First-principles data

PbSi₂S (Cm, #8), external pressure of 1.5 GPa | LDA | volume 20.7 Å³ per atom
BaTaO₃ (Pm-3m, #221), (111) in-plane biaxial strain of -1% | r2SCAN | volume 13.6 Å³ per atom
Pt₈PI (P-4, #81) | LDA | density of states within about 0.2 eV of the Fermi level 0.452 states/eV per atom
Zn₃PbSSe₂Te (Pm, #6) | PET-OMAD-S (machine-learned potential) | formation energy -0.48 eV per atom